First-principles data

DFT (PBEsol) predicts that zinc at the Σ5 (310)[001] symmetric tilt grain boundary in fcc aluminum (one solute atom per 1.01 nm²) (remark: the same calculation in r2SCAN missed its lab check) has a minimum segregation energy over all sites, relative to a substitutional site in bulk Al (negative if bound) of -0.15 eV.